First-principles data

Compound; Space group; System; Theory; Maximum phase-matched d_eff at 1064 nm [pm/V]; Nonlinear optical figure of merit d²/n³ for phase matching at 1064 nm [pm²/V²]; Orientationally averaged second-order non-linear coefficient d for a 1064 nm pump [pm/V]; Maximum second-order NLO coefficient d with the second harmonic co-polarized with the 1064 nm pump [pm/V]
Li2BO2F; Pmc21; wavelength: 1064; at 1064 nm, r²SCAN carried to HSE06's gap by Miller's rule; 0.55; 0.09; 0.40; 0.62